RPBE predicts that O on C's site in rock-salt TiC [Fm-3m] (remark: not checked against measurements) has a principal value of the isotropic elastic dipole tensor, P (positive = expansive) of -0.5 eV.
DFT (LDA) predicts that parallel-stacked bilayer WSe₂ in AbA BcB registry (at -2% biaxial strain, sites lettered from the bottom, anions in capitals) (remark: not checked against measurements) has a VBM energy with the top-side vacuum level set to zero of -5.294 eV and an energy of the conduction band bottom with the top-side vacuum level set to zero of -4.004 eV.